Computed values

Sc-doped layered hexagonal ZnO with charge-compensating cation vacancies (Sc on 8.33%, vacancies on 4.17% of cation sites), layers held flat, relaxed lattice parameters and positions (zero stress), one Zn<sub>42</sub>Sc<sub>4</sub>O<sub>48</sub> SQS, no configurational averaging; HSE06 on r2SCAN+rVV10 geometries (remark: not checked against measurements); highest filled level relative to the wurtzite phase's (aligned at the anions) -0.06 eV; lowest empty level relative to the wurtzite phase's (aligned at the anions) 0.03 eV
indium zinc oxide (amorphous, 1 In per 1 Zn), O atom (neighbours In at 2.02 Å (which has 5 O), In at 2.05 Å (5 O), Zn at 2.09 Å (5 O), Zn at 2.33 Å (5 O); 2.54 Å from the defect) at an O vacancy (charge +2; the missing O was bonded to 3 In and 1 Zn; nearest metals Zn at 1.8 Å, In at 2.5 Å, In at 2.7 Å, In at 2.7 Å and Zn at 3.0 Å); LAK with a full core hole on r2SCAN geometries (remark: such values missed their lab check; a learned potential made the glass; includes a lasting rearrangement of the glass); shift of the onset of the O K-edge absorption (relative to the same atom without the defect) -0.36 eV; shift of the centroid of the O K-edge absorption (relative to the same atom without the defect) 0.26 eV
[MnI(H<sub>2</sub>O)<sub>5</sub>]⁺ dissolved in water, oct., spin mult. 6; ωB97M-V/SMD//B3LYP-D4 with 12 explicit outer waters; total intrinsic atomic orbital charge on the outer waters 0.36 e
indium gallium oxide (amorphous, 1 In per 1 Ga), O atom (neighbours Ga at 1.94 Å (which has 4 O), Ga at 1.95 Å (4 O), Ga at 2.17 Å (5 O), In at 2.25 Å (5 O)), quenched structure 8, no defects, broadening of 1 eV, energy axis shifted so the ZnO peak matches experiment; r2SCAN with half a core hole (remark: such values missed their lab check; a learned potential made the glass); onset of the O K-edge absorption (where the cross-section reaches 0.25 Mb) 532.92 eV; centroid of the O K-edge absorption (over 528 to 548 eV) 538.62 eV; peak energy of the O K-edge absorption (1st of 2 peaks) 535.4 eV; peak energy of the O K-edge absorption (2nd of 2 peaks) 538.2 eV
quartz (SiO<sub>2</sub>) in No. 154, Na<sub>i</sub>–Zr<sub>Si</sub>, charge 0, spin 1/2, about C1 symmetry, nucleus: O with 2 Si at 1.62 Å, 3.03 Å from the atom with the most spin; r2SCAN on HSE06 geometries (remark: this charge is never the stable one; in a test radical the isotropic part was over 25% off the all-electron value); isotropic ¹⁷O hyperfine coupling a -25.9 MHz; axial ¹⁷O hyperfine coupling b (A∥ = a + 2b) -0.93 MHz
gas-phase dissociative electron attachment e⁻ + GaCp3 → GaCp2 + Cp⁻; B2GP-PLYP-D3(BJ)//ωB97X-D3(BJ) (remark: not checked against measurements); thermochemical threshold energy at 0 K 0.88 eV
gaseous TeMe(NiPr2)⁺, doublet, cation of: (diisopropylamido)(methyl)tellurium; ωB97X-D3(BJ) (remark: the ion is at best metastable); zero-point energy 6.363 eV
gallium zinc oxide (amorphous, 1 Ga per 5 Zn), O atom (bonded to 4 Zn; 2.78 Å from the defect) at interstitial H (charge +1; as a hydroxyl; nearest metals Zn at 2.3 Å, Zn at 2.5 Å, Zn at 2.5 Å, Zn at 2.6 Å and Zn at 2.7 Å); HSE06 on r2SCAN geometries (remark: such values missed their lab check; a learned potential made the glass); quadrupole coupling C_Q of ¹⁷O 2.66 MHz
MoF<sub>6</sub>* on bixbyite Y<sub>2</sub>O<sub>3</sub>(111) fluorinated with 3.1 bridging F per nm², molecularly adsorbed at 0.52 per nm²; r2SCAN+rVV10 (remark: partly dissociated, with a bond stretched by over 18%; a bond of the surface opens); net Bader charge on the adsorbate -0.82 e; vacuum level shift on adsorption 0.54 eV
reaction MoCl<sub>4</sub>* + SiI<sub>3</sub>* → MoCl<sub>3</sub>* + SiClI<sub>3</sub>* on tetragonal MoSi<sub>2</sub>(110) with a mixed Mo/Si termination; RPBE//rev-vdW-DF2; activation barrier from the separately adsorbed reactants 1.37 eV
bare β-Ga2O3(010), ordered monolayer of the sulfonic acid C18H38O3S (R-SO3H → RSO3* + H*, R = octadecyl, H* on a surface anion), 2.91 molecules per nm², 2 per cell; BEEF-vdW on rev-vdW-DF2 geometries (remark: this kind of calculation missed its lab check; such changes were mostly too negative); change in work function on coating (the step in the vacuum level, with no band bending) -0.40 eV
gaseous Fe(allyl)2, name: bis(allyl)iron; binary-encounter-Bethe (BEB) theory on G0W0 levels//ωB97X-D3(BJ) (remark: not checked against measurements); total electron-impact ionization cross section at 8 eV 0.0879 Å²; total electron-impact ionization cross section at 10 eV 0.891 Å²; total electron-impact ionization cross section at 12 eV 2.00 Å²; total electron-impact ionization cross section at 15 eV 4.34 Å²; total electron-impact ionization cross section at 20 eV 8.76 Å²; total electron-impact ionization cross section at 30 eV 15.1 Å²
diamond cubic Si in Fd-3m, S on Si's site next to interstitial C, charge +1, Cs symmetry; RPBE at r2SCAN's lattice; bond length C-S (at the defect, 64-site cell, one k-point) 1.745 Å
reaction NiCp(NO)* → Ni(Cp)* + NO* on Ni-terminated δ-Ni2Si(100) (axes b < a < c) precovered with 7.6 H per nm², slab area 1.05 × 10⁻¹⁴ cm² per cell; optB88-vdW//rev-vdW-DF2 (remark: the same calculation in rev-vdW-DF2 missed its lab check on clean surfaces' barriers; the layer rearranges into a higher form than its reference, and a lower one may exist); activation barrier from the adsorbed reactant 0.58 eV; energy of the transition state relative to the gas-phase reactant -1.83 eV; energy of the transition state less that on the clean surface, both relative to the gas 0.44 eV
thermal atomic layer deposition of ruthenium on Ru(10-15) from (2,4-dimethylpentadienyl)(ethylcyclopentadienyl)ruthenium and then N<sub>2</sub>H<sub>4</sub>, doses: 10 Pa for 2 s then 100 Pa for 10 s, with 5 s purges, dmpd: 2,4-dimethylpentadienyl; a mean-field microkinetic model on optB88-vdW//rev-vdW-DF2 (worse than guessing on published processes) (remark: this model missed its lab check; every site acts as a step edge in the model; the precursor already loosens a ligand as it lands; the model has no sink for the precursor's carbon, so any that stays limits growth; no growth of Ru, with solid C favoured; that may be false, as this functional puts deposition too far uphill); net Ru growth per cycle (100 °C) 0.00 atoms/nm²; net Ru growth per cycle (200 °C) 0.00 atoms/nm²; net Ru growth per cycle (300 °C) 0.012 atoms/nm²
NiSi in No. 62, solute La atoms, chemical potentials bounded by the elemental phases or spontaneous vacancy formation, competing compounds not considered; DFT-r2SCAN (remark: this method missed its lab check; may not be converged with the cell's size; this route is in doubt); equilibrium activation energy of diffusion by Si vacancies, from its most stable site (Ni-rich) 0.20 eV; equilibrium activation energy of diffusion by Si vacancies, from its most stable site (Si-rich) 1.14 eV
beryllium in place of an tantalum atom in amorphous Ta<sub>50</sub>Si<sub>20</sub>N<sub>30</sub>, site average; DFT-r2SCAN (remark: not checked against measurements; a learned potential made the glass; some hops end in hardly any well; sites were chosen for an easy hop of the host's atom); barrier to hop into a neighbouring Ta vacancy 0.77 eV
fluorinated wurtzite ZnO(10-10), with 11.9 F per nm², surface Zn atom (bonded to 2 F and 2 O, and to Cl of the adsorbate; 1.2 Å below the adsorbate-free surface's top heavy atom) beside reacted AlCl3 (split into AlCl2 (on F and O) and Cl (on Zn)), coverage 0.75 per nm²; HSE06 ΔSCF on r2SCAN+rVV10 geometries (remark: its lab check passed, but had no case like this; the surface is metastable, as it has a lower form; other products may be lower); core-level Zn 2p3/2 binding-energy shift (relative to the substrate's own line) 0.45 eV
MgZnO<sub>2</sub> (Pmc21) with 6.25% of the Mg sites occupied by Mo (1.3×10²¹ cm⁻³), ordered alloy, periodic array of neutral dopants, at the undoped r2SCAN lattice, site symmetry 1, no spin-orbit coupling; DFT-r2SCAN (remark: the same calculation in HSE06 missed its lab check; another form is close in energy, and other methods may prefer it); Fermi level above the valence band edge 3.696 eV; rise of the absorption edge 1.039 eV; optical effective mass of the electrons 0.565 m_e; unscreened plasma energy 1.80 eV
monoclinic HfO<sub>2</sub>, W<sub>Hf</sub>–C<sub>O</sub>, charge +1, spin 1/2, on the O site with 4 Hf at a mean 2.20 Å, about C1 symmetry, nucleus: O with 3 Hf at 2.15 to 2.27 Å, 1 W at 2.20 Å, 1 C at 2.44 Å and 1 O at 2.44 Å, 2.44 Å from the atom with the most spin; r2SCAN on HSE06 geometries (remark: this charge is never the stable one; in a test radical the isotropic part was over 25% off the all-electron value); isotropic ¹⁷O hyperfine coupling a -47.1 MHz; axial ¹⁷O hyperfine coupling b (A∥ = a + 2b) -15.4 MHz
the reactant complex of the gas-phase protolysis ScBr2I + HI → ScBrI2 + HBr, singlet; ωB97X-D3(BJ); entropy at 298 K and 1 bar relative to the separated reactants -133.6 J/(mol K); total Hirshfeld charge on the first reactant's atoms -0.31 e
aqueous cleavage of the Sn-O bond of Sn(CH3)(OH)2-OSn(OH)2CH3 (a cluster model of a tin-oxo resist) by two HF, reactants plus 3 explicit H2O, preformed etchant complex conc. 1 M, incoming group attaches to the metal first; LC-ωPBE-D3(BJ)/SMD//B3LYP-D4 (remark: this method missed its lab check; the change with temperature is unreliable; the metal has fewer neighbors than in many solids, so may react far more easily than its film; the metal may hold too few waters; ωB97M-V's barriers on metals are below measured ones; forms with a further bridge, which can be much lower, were left out); log10 of the Eyring rate per bond in s⁻¹ (80 °C, 1 mol/L of preassociated etchant) 7.1
clean α-Al<sub>2</sub>O<sub>3</sub>(0001) surface, C atom (bonded to 3 H and Al, and to Al of the surface; one of 2 alike) of intact adsorbed AlMe2(OiPr), adsorption density 0.73 nm⁻²; r2SCAN ΔSCF on r2SCAN+rVV10 geometries (remark: not checked against measurements; at best metastable, as a reacted form is lower); core-level C 1s binding-energy shift (relative to C bonded to 3 H and Al in gaseous AlMe2(OiPr)) -0.07 eV
4H-SiC (P63mc) with Zn on 2.78% of the C sites (1.3×10²¹ cm⁻³), periodic array of neutral dopants, site beside 4 Si (hexagonal), at the undoped r2SCAN lattice, site symmetry 3m, no spin-orbit coupling; LAK on r2SCAN geometries (remark: not checked against measurements; another form is close in energy, and other methods may prefer it; other states lie between the host-like edges); calculated change in the band gap on doping (between the host-like band edges) 0.187 eV
amorphous HfOF<sub>2</sub>, reaction Hf(C2H5)2* + F* + C2H6(g) → Hf(C2H5)3* + HF(g) at a top Hf atom (originally bonded to 6 F), periodic surface cell, 1.39 nm² in area; ωB97M-V//r2SCAN+rVV10 (remark: not checked against measurements; one site of one small amorphous model); reaction energy of the ligand's uptake 2.87 eV
IM2 (aqueous Mo–O cleavage by HF<sub>2</sub>⁻, MoO<sub>2</sub>(OH)-OMoO<sub>2</sub>OH cluster model of MoO<sub>3</sub>), 2 further explicit waters, etchant at 1 mol/L, a path on which the metal first binds the new group; at this point: with the bond whole and a new group other than water on the metal; ωB97M-V/SMD//B3LYP-D4; Mo-O Wiberg bond order (bond to the leaving group) 0.78; intrinsic atomic orbital charge on the central Mo 1.94 e; intrinsic atomic orbital charge on the leaving O -0.81 e
Al(dmap)(CH3)2 adsorbed on Al/Cu-terminated η2-CuAl(001) (axes b < c < a), dmap: 1-dimethylamino-2-propoxide; detailed balance with unit sticking on optB88-vdW//rev-vdW-DF2 (remark: the same calculation in rev-vdW-DF2 missed its lab check on binding energies); log10 of the desorption rate constant in s⁻¹ (200 °C) -1.0; log10 of the desorption rate constant in s⁻¹ (300 °C) 2.5; log10 of the desorption rate constant in s⁻¹ (400 °C) 5.0
a Ga vacancy near the interface of Si3N4 on the polar faces of Al0.25Ga0.75N, 3.9 Å into the Al0.25Ga0.75N from interface 2, the N face, (000-1), of Al0.25Ga0.75N against Si3N4, at a site bonded to 4 N; DFT-HSE06 (remark: one site in one model; this method missed its lab check); transition level above valence band of Al0.25Ga0.75N (+1/0) 1.12 eV; transition level below conduction band of Al0.25Ga0.75N (+1/0) 2.60 eV; transition level above valence band of amorphous Si3N4 (+1/0) 0.69 eV; transition level below conduction band of amorphous Si3N4 (+1/0) 3.75 eV
TiSi<sub>2</sub> in No. 70, free-standing (010) nanofilm (thickness 0.62 nm), 9-atomic-layer slab, a shortest and c longest, Si termination on both sides, each cut 0.72 Å above the next Ti plane, ordered O overlayer adsorbed on the top side at a coverage of 4.9 atoms nm⁻², T = 300 K, I ∥ [10-1]; RPBE on rescaled r2SCAN geometries (remark: not checked against measurements; very sensitive to the Fermi level); ballistic conductance per width 1.69 G₀/nm; ballistic conductance per cross-sectional area 0.210 ×10¹⁵ S/m²; ratio to the bulk's ballistic conductance per area 0.365; ratio to the bulk's conductivity (at the same constant relaxation time) 0.110; ratio to the clean film's ballistic conductance (along the same crystal direction) 0.464
CHCCHCC adsorbed on the mixed aluminum/cobalt-terminated (110) face of CoAl already covered with 5.5 AlCl species per square nanometer, slab area 0.91 × 10⁻¹⁴ cm² per cell; rev-vdW-DF2 (remark: an adsorbed state may be short-lived); shortest bond from adsorbate C to surface Co 1.93 Å; shortest bond from adsorbate C to surface Al 2.07 Å; longest C-C bond length within the adsorbate 1.45 Å; longest C-H bond length within the adsorbate 1.10 Å
hafnon (HfSiO<sub>4</sub>), Vac<sub>Si</sub>, charge +2, spin 2, about Cs symmetry, nucleus: O with 1 Si at 1.63 Å and 2 Hf at 2.13 to 2.32 Å, 2.2 Å from the atom with the most spin; DD-PBE0 on HSE06 geometries (remark: a lower, rearranged state exists; the state is in doubt); isotropic ¹⁷O hyperfine coupling a -20.4 MHz; axial ¹⁷O hyperfine coupling b (A∥ = a + 2b) -4.17 MHz; net spin on the atom (in its Voronoi cell) 0.100 electrons
wurtzite AlN in No. 186, Si<sub>Al</sub>–Hf<sub>Al</sub>, charge -1, spin 1/2, about Cs symmetry, nucleus: Si with 3 N at 1.85 to 1.87 Å and 1 Hf at 2.58 Å, part of the defect, 2.58 Å from the atom with the most spin; DFT-HSE06 (remark: the isotropic part lacks core polarization); principal ²⁹Si hyperfine value (smallest in size) 104 MHz; principal ²⁹Si hyperfine value (middle in size) 130 MHz; principal ²⁹Si hyperfine value (largest in size) 144 MHz